Computed values

MgHgZnS3 (C2) by GW (G₀W₀@r2SCAN) -> calculated largest energy gap near the Fermi level 2.179 eV, calculated electronic gap between occupied and empty levels 2.179 eV
K2Pt (Fm-3m), (110)-oriented surface, 10.6 Å film by GW (G₀W₀@r2SCAN) -> calculated direct gap Eg,dir 2.493 eV
Ca2CoC2N2 (C2/c) by HSE -> density of electronic states g(E) within roughly 0.4 eV on either side of the Fermi level 0.183 states/eV per atom
Co3Ag2Al (C2/m), (100)-oriented surface, 4.1 Å film by GGA-PBEsol -> E_surf 1.86 J/m²